Nb3C2(0001) surface (R-3c), 12.5 Å film; r2SCAN+SOC; work function φ 4.7 eV